When the trigonal VMoN2 (10-10) surface (#164) (film thickness 9.7 Å) is calculated with LDA, the density of states N(E) averaged over approximately EF ± 0.2 eV is 0.516 states/eV per atom.
We ran optB86b-vdW on the rhombohedral Sn2Si3C2Ge3 (11-20) surface (#160) (film thickness 7.4 Å) and found that its work function is 4.55 eV.
We ran revPBE on BaCaMg8Y2 (P3m1) (remark: doubtful: it includes the strain energy of another functional's geometry) and found that its ΔH_mix relative to CaMg4Y (P-6m2) and BaMg4Y (P-6m2) is 2.831 meV atom⁻¹.
When Li_i^{0} in tetragonal SnGe3 (#115) (simulation box of 32 atoms) is calculated with PBEsol, the density of states N(E) averaged over approximately EF ± 0.4 eV is 0.119 states/eV per atom.